Computed values

Formula & Space group & Case & Functional & Remark & Formation energy [eV per atom] \\
\hline
tetragonal CsF$_4$Fe & P4/nmm & - & SCAN & not the ground state; doubtful: it includes the strain energy of another functional's geometry & -2.82 \\
hexagonal BFe$_6$Ge$_2$ & P$\bar{6}$2m & - & WC & - & -0.22 \\
CaPtAs & P-6m2 & - & PBEsol & - & -0.98 \\
cubic ordered Cs$_{0.5}$Rb$_{0.5}$VN$_2$ & F$\bar{4}$3m & - & PET-OMAD-S (machine-learned potential) & - & -0.91 \\
GaGeSb & R-3m & - & r2SCAN & - & -0.06 \\
orthorhombic Cd$_2$F$_5$K & Immm & - & PBEsol & - & -2.31 \\
monoclinic As$_4$Ba$_2$Mg$_2$Sr & C2/m & - & PET-OMat-S (machine-learned potential) & - & -0.98 \\
orthorhombic GeOSr$_3$ & Imma & - & MACE-MPA-0 (machine-learned potential) & - & -1.48 \\
hexagonal IrScY & P$\bar{6}$2m & - & r2SCAN+SOC & - & -0.83 \\
rhombohedral CuSiSr$_2$ & R3m & - & MS-B86bl & doubtful: it includes the strain energy of another functional's geometry & -0.27 \\
triclinic Cr$_5$NiS$_8$ & P$\bar{1}$ & - & r2SCAN & not the ground state; doubtful & -0.96 \\
tetragonal AgAlSiTe$_4$ & I$\bar{4}$ & - & HSE06 & - & -0.33 \\
MgCuP & P-62m & - & PET-OMat-S (machine-learned potential) & - & -0.43 \\
Zr4Ni8AlGaSb2 & C2/m & - & PBEsol & - & -0.63 \\
CoPTe & Pbca & - & WC & doubtful: it includes the strain energy of another functional's geometry & -0.32 \\
BiIn3Sb2Te9 & Cm & sheet, 1 layer & HSE06+D3(BJ) & doubtful: it includes the strain energy of another functional's geometry & -0.13 \\
MoNbS$_6$Ti & - & 2D sheet & SCAN & - & -1.11 \\
cubic MgSSc$_3$ & Pm$\bar{3}$m & - & PBEsol & - & -0.77 \\
tetragonal CuGa$_4$Y$_5$ & P4/mmm & - & HSE06 & doubtful: it includes the strain energy of another functional's geometry & -0.58 \\
monoclinic Nb$_2$S$_8$SnTi & Cm & 2D sheet, 1 layer & optPBE-vdW & doubtful: it includes the strain energy of another functional's geometry & -0.97 \\
tetragonal Ga$_2$In$_3$Rh$_8$Ti$_2$Zn & I4/mmm & - & PET-MAD-S 1.6 (machine-learned potential) & - & -0.69 \\
LaAuSi & P63/mmc & - & PET-OMAD-S (machine-learned potential) & - & -0.89 \\
tetragonal Ni$_2$RhZn$_3$ & P4/mmm & - & r2SCAN & - & -0.32 \\
BaSr2TiAl2O9 & P-3m1 & - & MACE-MPA-0 (machine-learned potential) & - & -2.91 \\